Sc$_{3}$Zn$_{4}$Si$_{2}$ in P$\bar{6}$2m | AM05 | formation energy per atom: -0.6 eV per atom
GaCdBi$_{2}$ in Fm$\bar{3}$m | AM05 | formation energy per atom: 0.1 eV per atom
Mg$_{4}$SnS$_{2}$Se$_{3}$ in R$\bar{3}$m | LAK (remark: doubtful: it includes the strain energy of another functional's geometry) | formation energy per atom: -1.2 eV per atom
CsLi$_{3}$Ta$_{4}$O$_{12}$ in Im$\bar{3}$ | DFT-LDA (remark: doubtful: it includes the strain energy of another functional's geometry) | formation energy per atom: -2.9 eV per atom
Ti$_{4}$In$_{2}$Sn$_{5}$Ge in Cm | AM05 (remark: doubtful: it includes the strain energy of another functional's geometry) | formation energy per atom: -0.2 eV per atom
Cu$_{7}$Ag in Fm$\bar{3}$m | PET-OMat-S (machine-learned potential) | formation energy per atom: 0.1 eV per atom
Sr$_{2}$RuAlO$_{6}$ in Fm$\bar{3}$m | rSCAN (remark: not the ground state; doubtful: it includes the strain energy of another functional's geometry) | formation energy per atom: -2.7 eV per atom
MgMn$_{4}$Se$_{2}$Te$_{3}$ in I$\bar{4}$m2, FM spin arrangement | TM (remark: doubtful: it includes the strain energy of another functional's geometry) | formation energy per atom: -0.3 eV per atom
Ag$_{5}$Te$_{2}$Cl in C2/m | rSCAN (remark: doubtful: it includes the strain energy of another functional's geometry) | formation energy per atom: -0.2 eV per atom
MgSr in Pm$\bar{3}$m | r2SCAN meta-GGA | formation energy per atom: -0.1 eV per atom
Mg$_{4}$InSe$_{5}$ in I4/mmm | HSE06 hybrid DFT (remark: doubtful: it includes the strain energy of another functional's geometry) | formation energy per atom: -1.2 eV per atom
rhombohedral calcium fluosilicate in R3̄ | HSE06 hybrid DFT (remark: doubtful: it relaxed to a cell whose proportions differ from the given one's by over 8%) | formation energy per atom: -3.7 eV per atom; vs measured: CaSiF6 (tetragonal): formation enthalpy = -2824 kJ/mol (298.15 K)
Co$_{4}$AuGa$_{5}$ in P4/mmm | r2SCAN meta-GGA | formation energy per atom: -0.2 eV per atom
CsHTe in P2$_{1}$/m | GGA-PBEsol | formation energy per atom: -0.5 eV per atom
Fe$_{2}$OsB$_{3}$ in R32 | r2SCAN meta-GGA | formation energy per atom: 0.0 eV per atom
MoAg4 in I4/m | r2SCAN meta-GGA | formation energy per atom: 0.5 eV per atom
KLiNb$_{2}$S$_{6}$ in R3 | SevenNet-0 (machine-learned potential) | formation energy per atom: -1.0 eV per atom
AgPdSn in F$\bar{4}$3m | PET-OMat-S (machine-learned potential) | formation energy per atom: -0.2 eV per atom
LaMnRuP2 in C2 | r2SCAN meta-GGA | formation energy per atom: -1.0 eV per atom
Ti$_{6}$Sn$_{2}$As in P$\bar{6}$2m | r2SCAN meta-GGA | formation energy per atom: -0.6 eV per atom
Fe2InS2 in I4/mmm | HSE06 hybrid DFT (remark: doubtful: it includes the strain energy of another functional's geometry) | formation energy per atom: 0.2 eV per atom
Sr$_{2}$TcO$_{4}$ in I4/mmm | OFR2 (remark: doubtful: it includes the strain energy of another functional's geometry) | formation energy per atom: -2.4 eV per atom
TiSe in P6$_{3}$/mmc | GGA-PBEsol | formation energy per atom: -1.2 eV per atom; vs measured: TiSe (phase not stated): formation enthalpy = -222 kJ/mol (298.15 K, provisional value, uncertainty 42 kJ/mol, phase homogeneity range uncertain, calorimetry)
ScPtAuCu in Pmmm | PET-OMat-S (machine-learned potential) | formation energy per atom: -0.6 eV per atom